Simulation summary

Ba1 Sr1 Te2 [R-3m] was studied in MACE-MPA-0 (machine-learned potential) (remark: without LO-TO splitting), where its highest zone-center phonon frequency equals 125 cm-1. Within r²SCAN+rVV10, Ca1 Cl1 S1 Tl1 [R3m] (remark: without LO-TO splitting) is found to have a highest zone-center phonon frequency of 264 cm-1.